{"formula": "Sc3In2Ga", "sg": "P4/mmm", "case": "(110) surface, ending in Sc3In2Ga over Sc3In2Ga", "xc": "r2SCAN", "work function [eV]": 3.8}
{"formula": "(110) pentlandite-type RhCo8S8 surface", "case": "half a plane of Co4S4 termination above Co4RhS4", "xc": "r2SCAN", "work function [eV]": 4.2}
{"formula": "tetragonal europium silicide (EuSi2)", "sg": "No. 141", "case": "(001) facet, half a plane of Eu termination above Si", "xc": "r2SCAN", "work function [eV]": 2.6}
{"formula": "(011) orthorhombic intermetallic Ca5MgIn6 surface", "sg": "No. 71", "case": "Ca termination above In, Ca and In", "xc": "r2SCAN", "work function [eV]": 3.0}
{"formula": "YCuIn", "sg": "P-62m", "case": "(0001) surface, ending in Y3Cu over Cu2In3", "xc": "r2SCAN", "work function [eV]": 3.1}
{"formula": "SrP3", "sg": "C2/m", "case": "(110) surface, ending in Sr over P", "xc": "r2SCAN", "work function [eV]": 3.7}
{"formula": "tetragonal yttrium iron germanide (YFe4Ge2)", "sg": "No. 136", "case": "(110) facet, 2 Fe termination above Fe2Ge", "xc": "r2SCAN", "work function [eV]": 4.0}
{"formula": "(110) cubic intermetallic VCrMnAl surface", "sg": "No. 216", "case": "VCrMnAl termination above VCrMnAl", "xc": "r2SCAN", "work function [eV]": 4.6}
{"formula": "(20-1) monoclinic intermetallic YMn8Fe4 surface", "sg": "No. 8", "case": "2 Mn termination above Mn", "xc": "r2SCAN", "work function [eV]": 3.9}
{"formula": "(100) tetragonal intermetallic Pt2PdSn surface", "sg": "No. 123", "case": "PtSn termination above PtPd", "xc": "r2SCAN", "work function [eV]": 4.6}
{"formula": "tetragonal barium palladium phosphide (BaPd2P4)", "sg": "No. 139", "case": "(110) facet, Ba termination above 2 P", "xc": "r2SCAN", "work function [eV]": 1.8}
{"formula": "(001) orthorhombic intermetallic Ca2Cu5Al5 surface", "sg": "No. 47", "case": "CaCu termination above Cu", "xc": "r2SCAN", "work function [eV]": 3.0}
{"formula": "tetragonal titanium indium nitride (Ti6In2N)", "sg": "No. 123", "case": "(101) facet, 2 Ti termination above TiIn", "xc": "r2SCAN", "work function [eV]": 3.3}
{"formula": "(001) monoclinic intermetallic MnPt5 surface", "sg": "No. 12", "case": "3 Pt termination above MnPt2", "xc": "r2SCAN", "work function [eV]": 5.6}
{"formula": "tetragonal lanthanum platinum copper silicide (La2Pt4CuSi3)", "sg": "No. 115", "case": "(001) facet, La termination above Pt", "xc": "r2SCAN", "work function [eV]": 2.0}
{"formula": "PrMn4Al8", "sg": "I4/mmm", "case": "(100) surface, ending in PrAl4 over Al", "xc": "r2SCAN", "work function [eV]": 4.0}
{"formula": "(102) tetragonal In3Cu3SiSe8 surface", "sg": "No. 81", "case": "Se termination above Cu and CuSiSe", "xc": "r²SCAN+rVV10", "work function [eV]": 5.0}
{"formula": "Cu10Sn3", "sg": "P63/m", "case": "(10-11) surface, ending in half a plane of Cu over Cu", "xc": "r2SCAN", "work function [eV]": 4.5}
{"formula": "TbNiGa", "sg": "Pnma", "case": "(001) surface, ending in Tb over Ni", "xc": "r2SCAN", "work function [eV]": 3.1}
{"formula": "cubic zirconium cobalt boride (Zr2Co6B)", "sg": "No. 225", "case": "(111) facet, ZrCo3 termination above B", "xc": "r2SCAN", "work function [eV]": 4.6}
{"formula": "(101) tetragonal intermetallic TiAl3 surface", "sg": "No. 139", "case": "half a plane of Al termination above Al, Al, Ti, Al, Al, Al and Ti", "xc": "r2SCAN", "work function [eV]": 4.4}
{"formula": "(001) orthorhombic Ag3SeF8 surface", "sg": "No. 21", "case": "half a plane of Ag termination above 2 F", "xc": "r2SCAN", "work function [eV]": 6.9}
{"formula": "(100) B19 PtMo surface", "case": "PtMo termination above PtMo", "xc": "r2SCAN", "work function [eV]": 5.1}
{"formula": "NdAu3Al7", "sg": "R-3c", "case": "(0001) surface, ending in half a plane of Al over Nd", "xc": "r2SCAN", "work function [eV]": 3.6}
{"formula": "(211) cubic intermetallic La5Ru3Al2 surface", "sg": "No. 199", "case": "La termination above La and LaAl", "xc": "r2SCAN", "work function [eV]": 2.8}
{"formula": "(110) tetragonal intermetallic ErMn4Al8 surface", "sg": "No. 139", "case": "2 Mn termination above 2 Al", "xc": "r2SCAN", "work function [eV]": 4.3}
{"formula": "hexagonal barium calcium arsenide (BaCaAs2)", "sg": "No. 187", "case": "(10-11) facet, half a plane of As termination above Ba", "xc": "r²SCAN+rVV10", "work function [eV]": 3.6}
{"formula": "trigonal strontium aluminum hydride (SrAl2H2)", "sg": "No. 164", "case": "(10-11) facet, Al termination above Sr", "xc": "r2SCAN", "work function [eV]": 3.5}
{"formula": "(111) Heusler InPd2Lu surface", "case": "In termination above Pd", "xc": "r2SCAN", "work function [eV]": 4.3}
{"formula": "hexagonal niobium sulfide (Nb3S4)", "sg": "No. 176", "case": "(11-20) facet, S termination above Nb and NbS", "xc": "r2SCAN", "work function [eV]": 3.7}
{"formula": "rhombohedral indium chromium vanadium telluride (InCr3VTe8)", "sg": "No. 160", "case": "(01-12) facet, 2 Te termination above Cr2Te2", "xc": "r²SCAN+rVV10", "work function [eV]": 5.3}
{"formula": "(110) tetragonal intermetallic V4MoFe surface", "sg": "No. 123", "case": "V4MoFe termination above V4MoFe", "xc": "r2SCAN", "work function [eV]": 4.6}